Simulation summary

[r2SCAN meta-GGA] BaGa2As2O7 (R32) (remark: signs depend on the cell's orientation): piezoelectric strain constant d11 = -3.6 pC/N, piezoelectric strain constant d14 = -0.6 pC/N
[r²SCAN+U and HSE06] Cr3W(PO4)6 (P1, No. 1) (remark: signs depend on the cell's orientation): piezoelectric strain constant d11 = 5.8 pC/N, piezoelectric strain constant d12 = 0.1 pC/N, piezoelectric strain constant d13 = -4.7 pC/N, piezoelectric strain constant d14 = -9.0 pC/N, piezoelectric strain constant d15 = -6.4 pC/N, piezoelectric strain constant d16 = 0.3 pC/N
[r²SCAN+U and HSE06] Mg2VWO6 (P1, No. 1) (remark: signs depend on the cell's orientation): piezoelectric strain constant d31 = 2.2 pC/N, piezoelectric strain constant d32 = 0.7 pC/N, piezoelectric strain constant d33 = -2.7 pC/N, piezoelectric strain constant d34 = -2.7 pC/N, piezoelectric strain constant d35 = -2.6 pC/N, piezoelectric strain constant d36 = 1.2 pC/N
[r²SCAN+rVV10 and r²SCAN] GaGeAsS (P3m1) (remark: signs depend on the cell's orientation): piezoelectric strain constant d15 = -0.4 pC/N, piezoelectric strain constant d22 = 1.8 pC/N, piezoelectric strain constant d31 = 0.9 pC/N, piezoelectric strain constant d33 = -2.0 pC/N
[r2SCAN meta-GGA] alpha-strontium aluminate (remark: signs depend on the cell's orientation): piezoelectric strain constant d14 = 2.7 pC/N, piezoelectric strain constant d16 = 1.0 pC/N, piezoelectric strain constant d21 = -3.8 pC/N, piezoelectric strain constant d22 = 8.5 pC/N, piezoelectric strain constant d23 = 0.0 pC/N, piezoelectric strain constant d25 = 3.2 pC/N
[r²SCAN+U and HSE06] CaLaFeWO6 (P1) (remark: signs depend on the cell's orientation): piezoelectric strain constant d31 = -1.2 pC/N, piezoelectric strain constant d32 = 0.3 pC/N, piezoelectric strain constant d33 = 1.1 pC/N, piezoelectric strain constant d34 = -0.4 pC/N, piezoelectric strain constant d35 = 4.3 pC/N, piezoelectric strain constant d36 = -2.1 pC/N
[r²SCAN+rVV10 and r²SCAN] TeS (P1) (remark: signs depend on the cell's orientation): piezoelectric strain constant d21 = -10.6 pC/N, piezoelectric strain constant d22 = 33.0 pC/N, piezoelectric strain constant d23 = -2.9 pC/N, piezoelectric strain constant d24 = 3.2 pC/N, piezoelectric strain constant d25 = -27.8 pC/N, piezoelectric strain constant d26 = 68.2 pC/N
[r²SCAN+U and HSE06] La3Mo2O10 (P1, No. 1) (remark: signs depend on the cell's orientation): piezoelectric strain constant d11 = -0.3 pC/N, piezoelectric strain constant d12 = 0.0 pC/N, piezoelectric strain constant d13 = 1.6 pC/N, piezoelectric strain constant d14 = 4.8 pC/N, piezoelectric strain constant d15 = -4.1 pC/N, piezoelectric strain constant d16 = 8.0 pC/N
[r²SCAN+rVV10 and PBEsol+U] MnIn2Se2S2 (C2) (remark: signs depend on the cell's orientation): piezoelectric strain constant d14 = 2.1 pC/N, piezoelectric strain constant d16 = -8.5 pC/N, piezoelectric strain constant d21 = -5.3 pC/N, piezoelectric strain constant d22 = 0.0 pC/N, piezoelectric strain constant d23 = 5.3 pC/N, piezoelectric strain constant d25 = 2.4 pC/N
[r²SCAN and HSE06] MgP3O9 (Cc, No. 9) (remark: signs depend on the cell's orientation): piezoelectric strain constant d11 = -2.3 pC/N, piezoelectric strain constant d12 = -5.6 pC/N, piezoelectric strain constant d13 = 1.8 pC/N, piezoelectric strain constant d15 = 2.7 pC/N, piezoelectric strain constant d24 = 0.6 pC/N, piezoelectric strain constant d26 = 1.2 pC/N
[r2SCAN meta-GGA] HfZr2Pt4Sb4 (I-42m) (remark: signs depend on the cell's orientation): piezoelectric strain constant d14 = 0.7 pC/N, piezoelectric strain constant d36 = 0.9 pC/N
[r2SCAN meta-GGA] FeSeS (Pmn21) (remark: signs depend on the cell's orientation): piezoelectric strain constant d15 = 0.6 pC/N, piezoelectric strain constant d24 = -0.9 pC/N, piezoelectric strain constant d31 = 1.1 pC/N, piezoelectric strain constant d32 = 0.2 pC/N, piezoelectric strain constant d33 = 0.1 pC/N